Calculated properties

| Crystal | Space group | Functional | Energy above hull (E_hull) [meV per atom] | Density ρ [g cm⁻³] |
|---|---|---|---|---|
| orthorhombic dicesium chromium tetrachloride | Cmce | r2SCAN+U+rVV10 | 0.0 | 3.49 |